Computed values

formula & space group & case & theory & remark & result \\
\hline
formation of AlH$_3$* and N(CH$_3$)$_3$* from AlH$_3$(N(CH$_3$)$_3$)* on the (111)-oriented Ir surface & - & - & rev-vdW-DF2 & this method missed its lab check; it probably has a faster way to split; only an estimate, as no saddle converged & activation barrier relative to the adsorbed reactant 1.79 eV; energy of the activated complex relative to the reactant in the gas phase -2.70 eV \\
surface reaction CH$_3$NCH$_2$_ads → CH$_2$NCH$_2$_ads + H_ads on single-crystal Cu(111) & - & - & optB88-vdW//rev-vdW-DF2 & not checked against measurements & reaction energy for separately adsorbed reactants and products 0.68 eV \\
a-HfO$_2$ with OH coverage of 6.7 nm⁻² & - & surface O atom (bonded to Hf, and to Si of the adsorbate; accepting an H bond from O; 0.1 Å above the adsorbate-free surface's top heavy atom) beside reacted Si(nPr)Cl3 (split into C3H7Cl2Si (on O) and Cl (on Hf)), coverage 0.84 per nm² & PBEsol ΔSCF on r²SCAN+rVV10 geometries & its lab check passed, but had no case like this; one small patch, and a learned potential made the glass; other products may be lower & O 1s core ionization energy (relative to the vacuum level of the surface with no adsorbate, calibrated using one experimental peak) 535.84 eV; O 1s core-level shift with respect to the substrate line 1.32 eV \\
oxygen vacancy in amorphous InGaZnO$_4$ (cooling rate 3 K/ps) & - & 168-atom sample no. 1 & HISS + transition-state theory with r²SCAN prefactors & a learned potential made the glass; not checked against measurements; the highest saddle's energy is only estimated & log10 of the defect diffusion coefficient in cm²/s at 100 °C, with the Fermi level at the CBM and trapping at charge 0 -25.0; log10 of the defect diffusion coefficient in cm²/s at 200 °C, with the Fermi level at the CBM and trapping at charge 0 -19.5; log10 of the defect diffusion coefficient in cm²/s at 300 °C, with the Fermi level at the CBM and trapping at charge 0 -15.9; log10 of the defect diffusion coefficient in cm²/s at 400 °C, with the Fermi level at the CBM and trapping at charge 0 -13.5 \\
gaseous Cu(thd) & - & name: (2,2,6,6-tetramethyl-3,5-heptanedionato)copper & ωB97M-V//ωB97X-D3(BJ) & - & energy of the relaxed cation relative to the cation at the neutral geometry -0.38 eV; energy of the relaxed anion relative to the anion at the neutral geometry -0.29 eV \\
an O vacancy near the interface of amorphous HfO2 on amorphous InGa3Zn2O8 & - & 3.0 Å into the amorphous HfO2 from interface 2, at a site bonded to 3 Hf & TASK & one site in one model; one charge is only metastable; the same calculation in HSE06 missed its lab check & E(+1/0) − E$_V$, with E$_V$ of amorphous InGa$_3$Zn$_2$O$_8$ 3.10 eV \\
AlCl(NSi₂H₆)⁺ (rearranged) + Cl + 2e⁻ channel in the electron ionization of gas-phase AlCl₂(NSi₂H₆) & - & - & B2GP-PLYP-D3(BJ)//ωB97X-D3(BJ) & not checked against measurements & thermodynamic threshold energy at 0 K 11.81 eV \\
lanthanum-doped wurtzite AlN (8.33% of cation sites) & - & (0001) film at -2% biaxial strain, one quasi-random Al44La4N48 cell & DFT (LDA) & not checked against measurements & longitudinal wave velocity along the c axis at constant electric displacement 9.89 km/s \\
heavily silicon-doped ZnO (P63mc, 2.78% of the zinc replaced, 1.2×10²¹ dopant atoms/cm³) & - & periodic array of neutral dopants, at the undoped r2SCAN lattice, no spin-orbit coupling & HSE06 on r²SCAN geometries & not checked against measurements & dopant scattering strength for electrons 1.05 eV from the band edge at scattering vector 0.60 Å⁻¹, as rms matrix element times cell volume 52 eV Å³ \\
gas-phase reaction Si3H8 + HF → SiH(SiH3)2F + H2 & - & - & PBE0-D3(BJ) & not checked against measurements; the barrier from the reactants' complex may be much higher & enthalpy of activation, ΔH‡, at T = 298 K for a single step, with separated reactants as the zero of enthalpy 125.6 kJ mol⁻¹; ΔS^‡ of the elementary step at 298 K and 1 bar, vs. separated reactants -134 J/(mol K) \\
alpha-Al$_2$O$_3$ & R$\bar{3}$c, No. 167 & Sc incorporated on the Al sublattice, charge 0 & DFT (r2SCAN) & such values missed their lab check, which had only other elements & initial-state Al 2p BE shift vs. pristine bulk (one atom, 2.8 Å from defect center) 0.00 eV; initial-state Al 2p BE shift vs. the perfect crystal (avg. of 3 atoms, 2.9 Å from defect center) 0.03 eV; initial-state Al 2p BE shift vs. the perfect crystal (avg. of 2 atoms, 3.2 Å from defect center) -0.03 eV; initial-state Al 2p BE shift vs. pristine bulk (one atom, 3.7 Å from defect center) 0.05 eV \\
neutral P atom interacting with a neutral Sc atom in vacuum & - & lowest electronic state found, the interaction energy over the bare nuclei's repulsion & scalar-relativistic r²SCAN & not checked against measurements & V(r)/[Z₁Z₂e²/(4πε₀r)] at a separation of 1 Å 0.0164; V(r)/[Z₁Z₂e²/(4πε₀r)] at a separation of 1.1 Å 0.0113; V(r)/[Z₁Z₂e²/(4πε₀r)] at a separation of 1.2 Å 0.00778; V(r)/[Z₁Z₂e²/(4πε₀r)] at a separation of 1.3 Å 0.00541; V(r)/[Z₁Z₂e²/(4πε₀r)] at a separation of 1.4 Å 0.00357; V(r)/[Z₁Z₂e²/(4πε₀r)] at a separation of 1.5 Å 0.00220 \\
Ti & P6$_3$/mmc, No. 194 & C interstitial migration, at the highest saddle for diffusion within the (001) plane, C next to 6 Ti & DFT (r2SCAN) & rough, from a coarse k-mesh & defect relaxation volume 7.9 Å3 \\
anatase TiO2 with 1 Hf for Ti in 8 formula units & - & (101) film at -2% biaxial strain, space group Cm, the ideal anatase cell's axes & DFT (LDA) & not checked against measurements; includes local shifts around the defects & mean polar displacement Δ_Ti along a 0.021 Å; mean polar off-centring of titanium along the b axis 0.000 Å; average polar shift of Ti in the c direction 0.001 Å; ionic polarisation using formal charges 1.6 μC/cm² \\
InAs (F-43m) with C on 3.12% of the As sites (5.6×10²⁰ cm⁻³) & - & periodic array of neutral dopants, at the undoped r2SCAN+rVV10 lattice, no spin-orbit coupling & TASK on r²SCAN geometries & the same calculation in HSE06 missed its lab check & calculated doping-induced band gap change between the host-like band edges -0.110 eV \\
zincblende InP & - & Te incorporated on the P sublattice, in the growth that favours it most, with chemical potentials relative to the elements of -0.88 eV for Te and -0.71 eV for P & r²SCAN+rVV10 with HSE06 band edges + a hydrogenic model with r²SCAN's band mass & not checked against measurements & E$_{form}$ at the VBM (q = 0) 0.82 eV \\
Ga,Sc-codoped polar orthorhombic (Pca2_1) Hf$_{0.5}$Zr$_{0.5}$O$_2$ with Ga on 6.25% and Sc on 6.25% of the cation sites and compensating vacancies on 3.12% of the O sites & - & stress-free, one quasi-random Hf14Zr14Ga2Sc2O62 cell, uniform polarization reversal with the polar and spacer layers swapping roles & DFT (LDA) & the same calculation in r2SCAN+rVV10 missed its lab check; a more distorted form of the stress-free polar phase is lower; real films switch at far lower fields & intrinsic coercive field from the maximum slope of the switching path, forward 7.3 MV/cm; intrinsic coercive field from the maximum slope of the switching path, backward 6.8 MV/cm \\
restructured pre-fluorinated rutile TiO$_2$(110) carrying terminal and bridge-bonded F, following adsorption of 0.9 HF molecules per nm² & - & reaction HF(g) → HF(surface, split or whole), 1.15 nm² cell & r²SCAN+rVV10 & not checked against measurements; sensitive to the slab's thickness & average ΔE of reaction over the coverage range from zero to the present coverage -1.06 eV \\
NiSi$_2$ & Fm$\bar{3}$m, No. 225 & glide on (111) with slip vector 1/2[1$\bar{1}$0], between atomic planes 1.55 Å apart & RPBE on r²SCAN geometries & not checked against measurements; the true top may lie between two points & γ$_{usf}$, relaxed parallel as well as perpendicular to the slip plane 660 mJ/m² \\
bare Ru(0001) slab & - & reaction RuO4 → RuO3* + O* at a full inhibitor layer of hexafluoroacetylacetone (enol) (bound by Hhfac → C5HO2F6* + ½ H2; 2.5 per nm²), 1.57 nm² cell & optB88-vdW//r²SCAN+rVV10 & not checked against measurements; from a constrained structure, not a true saddle; its electronic state is in doubt; the top may be a constrained point on the way into the layer & energy of the transition state with respect to the separated reactants 0.15 eV; ΔE$_{TS}$ = E$_{TS}$(with inhibitor) − E$_{TS}$(without inhibitor), best site on each surface 4.72 eV \\
subsurface N interstitial in Al$_3$Sc(111) (Al/Sc termination) & - & 1.1 N atoms/nm², most stable site up to 2.15 Å deep & rev-vdW-DF2 & this method missed its lab check on pure metals & nitrogen absorption energy (gas reference: NH$_3$ minus 3/2 H$_2$, negative for exothermic uptake) -0.56 eV; energy referenced to nitrogen adsorbed on the surface -0.12 eV \\
gas-phase dissociative electron attachment e⁻ + MoMe5 → MoMe4 + CH3⁻ & - & - & PBE0-D3(BJ)//ωB97X-D3(BJ) & not checked against measurements & thermodynamic threshold energy at 0 K 1.27 eV \\
theta-TaN & P-6m2 & Si on Ta's site next to a vacancy of Ta, in the lowest form on its migration path & DFT (r2SCAN) & not checked against measurements & defect relaxation volume -4.6 Å3; local magnetic moment on the solute atom 0.0 Bohr magnetons; defect-induced magnetic moment change ΔM 1.1 Bohr magnetons \\
alpha-quartz SiO$_2$ & P3$_2$21, No. 154 & vacancy on the Si sublattice, net spin 1 μB at charge -1 and 0 μB at charge -2, in a metastable form at charge -2 & DD-r²SCAN & one charge is never the lowest (negative U); such values missed their lab check & vertical emission energy for radiative electron capture at charge state -1 2.83 eV; vertical photoionization energy for electron emission from charge state -2 5.78 eV; E$_{em}$ for hole capture at q = -2 (vertical, if radiative) 4.80 eV; vertical hole photoionization energy of the defect in charge state -1 7.75 eV \\
reaction of adsorbed Rh(CH$_2$CHCH$_2$) with adsorbed H to give adsorbed Rh and adsorbed CH$_3$CHCH$_2$ on Al/Rh-terminated RhAl(110) & - & - & rev-vdW-DF2 & the saddle is only one stage's, and another may be higher; DFT didn't follow the whole path & Rh-C separation at the saddle point for the dissociating bond 2.45 Å; C-H bond length in the transition state (forming bond) 1.11 Å; abs(ν$_{imag}$) at the TS, rigid slab 103 1/cm; q$_{ads}$(TS), net Bader charge -1.01 e; ZPVE correction to the forward barrier height 0.08 eV \\
cyclo-CH$_2$CH$_2$CH$_2$CHCH adsorbed on the Ni/Si-terminated NiSi(111) surface & - & - & optB88-vdW//rev-vdW-DF2 & the same calculation in rev-vdW-DF2 missed its lab check on binding energies & harmonic Gibbs free energy of adsorption at 10 Pa and 200 °C -0.35 eV; harmonic Gibbs free energy of adsorption at 10 Pa and 300 °C -0.06 eV; harmonic Gibbs free energy of adsorption at 10 Pa and 400 °C 0.22 eV \\
I in place of one Si atom in the top plane of the Si-terminated ZrSi2(021) surface & - & axes c < a < b, I relaxes off the site & rev-vdW-DF2 & this method missed its lab check on pure metals & substitution energy of I for Si (I referenced to gas-phase HI minus ½ H$_2$, Si to solid Si) -2.03 eV; segregation energy E$_{seg}$ with respect to the same type of site at a depth of 5.6 Å (negative if this site is favoured) -4.82 eV \\
gas-phase reaction AlH2(SiH3) → AlH(SiH3) + H & - & - & PBE0-D3(BJ) & - & reactant Al-H distance to the leaving group 1.588 Å; summed Wiberg-Mayer bond order to the departing ligand 0.93; relaxed force constant of the dissociating bond 207 N/m; q$_{Bader}$(leaving ligand) in the reactant -0.74 e; electronic dissociation energy to frozen fragments 339 kJ mol⁻¹ \\
the gas-phase dissociation Ir(C5Me5)(C2H4) → Ir(C5Me5) + C2H4 & - & - & r²SCAN-D4//ωB97X-D3(BJ) & not checked against measurements; a ground state's spin is unsure & bond dissociation energy at 0 K 2.99 eV \\
SiF$_3$N(CH$_3$)$_2$* → N(CH$_3$)$_2$* + SiF$_3$* on Si-terminated Mo$_3$Si(110) & - & - & harmonic transition-state theory on optB88-vdW//rev-vdW-DF2 & the same calculation in rev-vdW-DF2 missed its lab check on barriers; DFT didn't follow the whole path & log10(k$_1$/s⁻¹), forward step, T = 200 °C 7.2; log10(k$_1$/s⁻¹), forward step, T = 300 °C 7.9; log10(k$_1$/s⁻¹), forward step, T = 400 °C 8.4; 300 °C reverse rate constant per site at unit coverages, log10(k/s⁻¹) 4.5; log₁₀ of the surface reaction probability per collision from the gas phase at 300 °C -3.8 \\
indium zinc oxide (amorphous, 1 In per 1 Zn) & - & O atom (bonded to 2 In and 1 Zn at 1.93 to 2.08 Å), defect-free, quenched sample 3 & HSE06 on r²SCAN geometries & such values missed their lab check; a learned potential made the glass & ¹⁷O QCC (C_Q) 4.15 MHz \\
gas-phase reaction V(OtBu)4 + H2O → V(OH)(OtBu)3 + tBuOH & - & - & ωB97M-V//PBE0-D3(BJ) & not checked against measurements & enthalpy change of the reaction at 298 K 21.8 kJ mol⁻¹; reaction Gibbs free energy at 298 K and 1 bar 7 kJ mol⁻¹; reaction Gibbs free energy at 500 K and 1 bar -6 kJ mol⁻¹; reaction Gibbs free energy at 700 K and 1 bar -20 kJ mol⁻¹ \\